{"formula": "antipolar Pbca phase of HfO2 with Na substituted on 6.25% of the cation sites and 4.69% of the O sites vacant for charge compensation", "case": "stress-free, one quasi-random Hf30Na2O61 cell", "xc": "r2SCAN+rVV10", "average Bader charge of Na [e]": 0.88, "average Bader charge of Hf [e]": 2.72, "average Bader charge of O [e]": -1.36}